DFT results

the study of adsorption in HSE06+D4 (starting from r²SCAN's structures) gives the (110) Ba2CaMoO6 surface (Fm-3m, no. 225) (slab: large) an energy of adsorption of CO from the D4-corrected HSE06 hybrid functional of -0.38 eV. the study of adsorption in HSE06+D4 (starting from r²SCAN's structures) predicts that the (100) Cu2BeGeTe4 surface (I-4, no. 82) has an energy of adsorption of CO from the D4-corrected HSE06 hybrid functional of -0.98 eV. the study of adsorption in HSE06+D4 (starting from r²SCAN's structures) predicts that the (210) surface of NbIrSi (Pnma) has an energy of adsorption of CO from the D4-corrected HSE06 hybrid functional of -2.29 eV. the study of adsorption in HSE06+D4 (starting from r²SCAN+rVV10's structures) predicts that the (0001) surface of Rb3Au3Sb2 (R-3m) has an energy of adsorption of CO from the D4-corrected HSE06 hybrid functional of -0.29 eV.